First-principles data

crystal	space group	case	theory	result
Cu-In compound Cu2In3	P-3m1	Sn atom occupying an In lattice site (Sn_In) (11-fold site), 1 in every 18 substituted	r²SCAN	ΔE_sub 0.34 eV
Ta-Rh-Pd compound Ta5Rh4Pd	P4/mmm	(101) face, 11.2 Å thick film	r2SCAN+SOC	E_vac − EF 4.11 eV
CaYPS	R3m	-	TASK	reciprocal of the direction-averaged inverse hole effective mass 0.540 m_e
CoPTe	P213	-	GGA-PBEsol	average volume per atom 16.0 Å³/atom